First-principles data

compound, symmetry, theory, heat of formation [eV atom⁻¹]
tetragonal ZnLi2F4, P4122, r²SCAN, -2.92